Computed values

With MACE-MPA-0 (machine-learned potential), we obtain for Ba<sub>3</sub>EuO<sub>4</sub> [#221] (remark: doubtful: the cell and its end members may not have kept one structure) an energy relative to the composition-weighted average of EuO and BaO in their Fm-3m forms of 63.40 meV atom⁻¹.